Calculated properties

| compound | case | method | remark | result |
|---|---|---|---|---|
| scission of the Si-N bond of SiF3-NHSiH3 (a Si3N4 model cluster) by HF2⁻ in aqueous solution | 1 explicit waters beyond the reactants, c(etchant) = 1 mol/L, associative | ωB97M-V/C-PCM//B3LYP-D4 | this method missed its lab check; the vibrations don't confirm a saddle; with so few waters the separated reactants lie too high, so the etchant seems too reactive | Gibbs free energy change at 25 °C from the separated reactants to transition state 1 (Si-F bond-forming step) 26.8 kJ/mol |
| the aqueous cleavage of the Si-Si bond of SiH(OSiH3)(SiH3)-SiH3 (a cluster model of silicon's native oxide) by NH2O⁻ | 3 further explicit waters, etchant at 1 mol/L, associative path | r2SCAN-D4/SMD//B3LYP-D4 | this method missed its lab check | activation free energy ΔG‡ from the isolated reactants to TS1 at 25 °C (H transfer with formation of the Si-O bond) 13.3 kJ/mol; G_rel of the 1st intermediate (adduct, T = 25 °C, referenced to separated reactants) -17.4 kJ/mol; free energy of the second transition state (Si–Si bond breaking) with respect to the isolated reactants at 25 °C 36.0 kJ/mol; relative free energy of the bond-cleaved second intermediate bearing a new group on its center (25 °C, sum of isolated reactants set to zero) 17.8 kJ/mol; Gibbs free energy of TS3 (H transfer) relative to the separated reactants at 25 °C 30.2 kJ/mol; ΔG of the product complex vs. separated reactants (25 °C) -98.9 kJ/mol |
| the aqueous cleavage of the Si-H bond of SiH(SiH3)F-H (a cluster model of silicon) by OH⁻ | 3 further explicit waters, etchant at 1 mol/L, associative path | ωB97M-V/C-PCM//B3LYP-D4 | this method missed its lab check; no saddle was found, so a constrained structure stands in for it | activation free energy ΔG‡ from the isolated reactants to TS1 at 25 °C (H transfer with formation of the Si-O bond) 33.9 kJ/mol; G_rel(TS2) at 25 °C (Si–H bond rupture, isolated reactants = 0) 19.3 kJ/mol |
| aqueous cleavage of the Ge-O bond of Ge(GeH3)3-OH (a cluster model of germanium) by water | associative route in pure H₂O, 3 explicit waters in addition to the reactants | LC-ωPBE-D3(BJ)/SMD//B3LYP-D4 | this method missed its lab check; in ωB97M-V/SMD it lies below a neighboring minimum, so is no barrier from that side | first transition-state Gibbs energy referenced to infinitely separated reactants (germanium–oxygen bond formation and 2 hydrogen transfers, 25 °C) 105.4 kJ/mol; ΔG(separated reactants → TS2) for Ge–O bond cleavage with 2 transfers of H at 25 °C 104.1 kJ/mol |